At the HSE level, Ag1 F6 Rh1 Sr1 (P312, trigonal) shows an electronic permittivity of 2.39, a refractive index of 1.54, a birefringence of 0.064, a reflectance below the gap of 0.046 and an electronic polarisability of 10.8 Å³ per formula unit. According to r2SCAN+U and HSE06, FeRhTeO6 (P42nm) has an electronic permittivity of 5.64, an ionic permittivity of 7.12, a refractive index of 2.38, a birefringence of 0.223, a reflectance below the gap of 0.166 and an electronic polarisability of 14.2 Å³ per formula unit.